First-principles data

monoclinic ZrO2 in P21/c, F on O's site next to Sr on Zr's site, charge 0, spin 1/2, on the O site with 3 Zr at a mean 2.09 Å, about C1 symmetry, nucleus: Zr with 7 O at 1.99 to 2.37 Å, 2.12 Å from the atom with the most spin / DD-PBE0 on HSE06 geometries (remark: this charge is never the stable one; the isotropic part is numerically unsure by about 3 MHz; the isotropic part lacks core polarization) / a_iso(⁹¹Zr): 13.5 MHz